Task: estimate the optB88-vdW//rev-vdW-DF2 result for the reaction 3 Ir(EtCp)(cod)(g) + 10 SiH3Cl(g) → Ir3Si5(s) + 3 cyclo[C(CHCH3)CHCHCHCH](g) + 3 CHCCCH(g) + 5 SiCl2(g) + 6 C2H2(g) + 51/2 H2(g) (cod: 1,5-cyclooctadiene) (remark: this method missed its lab check, putting depositions too far uphill).
Answer: reaction energy without zero-point or thermal corrections 32.67 eV, ΔG_rxn (200 °C, each gas at 1 bar) 8.39 eV, ΔG_rxn (300 °C, each gas at 1 bar) 4.16 eV and ΔG_rxn (400 °C, each gas at 1 bar) -0.14 eV

Task: estimate the r2SCAN+rVV10//rev-vdW-DF2 result for the reaction Rh(C2H4)2(acac)(g) + 23/4 O2(g) → Rh(s) + 2 C2H4(g) + 5 CO2(g) + 7/2 H2O(g) (acac: acetylacetonate) (remark: this method missed its lab check, putting depositions too far uphill).
Answer: reaction energy without zero-point or thermal corrections -22.86 eV, ΔG_rxn (200 °C, each gas at 1 bar) -25.37 eV, ΔG_rxn (300 °C, each gas at 1 bar) -25.89 eV and ΔG_rxn (400 °C, each gas at 1 bar) -26.40 eV